ScCo (B2) evaluated at 0.3 on the Co-richness scale by VASP (PBEsol) → share of {100} facets 62.7 %, mean work function 3.31 eV, mean surface stress 0.773 N/m
crystal of germanium grown at 700 °C with gallium impurities at a density of 10^19.15 cm⁻³ by VASP (PBEsol with hybrid band edges) → log10 of the holes per cm³ 19.15, log10 of the solubility per cm³ 20.49, supersaturation -0.666 eV
TiGeSi in Fdd2 by r²SCAN → density 5.53 g/cm³, energy above competing phases 97 meV/atom, cohesive energy 4.84 eV/atom, states at Fermi level 0.35 per eV per atom
B2 YIn in Pm-3m, (211) surface by r²SCAN → surface energy 1.02 J/m²
BaGa2SiTe6 in I422 by HSE06 → computed least direct gap 1.25 eV
BeW2S7 in C2 by r²SCAN+rVV10 → magnetic moment 0.00 μB per atom
K2MoO4 in Pnma by r²SCAN → formation energy -2.27 eV per atom; vs lab value: K2MoO4 (monoclinic, C2/m): formation enthalpy = -1499 kJ/mol
CaAuP in P63/mmc by r²SCAN+rVV10 → formation energy -1.00 eV per atom
LaTeCl in Pnma by r²SCAN → formation energy -2.32 eV per atom
Nb5B8O2 in P-3m1 by r²SCAN → density 6.46 g/cm³, cohesive energy 6.93 eV/atom, states at Fermi level 0.244 per eV per atom
NV⁻ in 3C-SiC with side Sn and back Sn, 2% ¹³C and 2.5% ²⁹Si by VASP (HSE06) and PyCCE → contact coupling a of ¹³C at C1 134 MHz, nuclear memories per centre 0.387, Ramsey time T2* 2.28 µs
ScZrNi2Sn2 in P-4m2 by r²SCAN → formation energy -0.69 eV per atom
LiPt3P in P-62m by r²SCAN → magnetic moment 0.00 μB per atom
Nb-doped WS2 (10^20.7 cm⁻³) grown at 800 °C with an anion share of 0.7 by VASP (PBEsol with hybrid band edges) → log10 of the holes per cm³ 20.70, log10 of the solubility per cm³ 20.36, supersaturation 0.336 eV
LaY2Cu3Si3 in P-6m2 by r²SCAN → formation energy -0.71 eV per atom
LaNiIn in P-62m by r²SCAN → volume 22.4 Å³ per atom
MgPo in F-43m by r²SCAN+rVV10 → formation energy -0.73 eV per atom
AgTa3O8 in C2/c by r²SCAN → volume 12.5 Å³ per atom
silicon grown at 400 °C under a hydrogen partial pressure of 10^−3.5 bar with aluminum and antimony concentrations of 10^18.61 and 10^18.6 cm⁻³ respectively by HSE (25% exact exchange in Si, 33% in Ge) defect energies in mass action → log10 of the holes per cm³ 16.83, log10 of the solubility per cm³ 12.71, supersaturation 0.387 eV
YSc4CO4(110) surface in I4/m by r²SCAN → surface energy 1.39 J/m²
ordered Ba0.5Sr0.5Pd in Fm-3m by r²SCAN → density 6.66 g/cm³, energy above competing phases 99 meV/atom, cohesive energy 3.51 eV/atom, states at Fermi level 0.13 per eV per atom
Heusler Au2ZrIn(111) surface by r²SCAN → surface energy 0.99 J/m²
Gd2Os2I in P-6m2 by r²SCAN → volume 26.9 Å³ per atom
Rb2CaH4 in I4/mmm by r²SCAN → energy above competing phases 4 meV/atom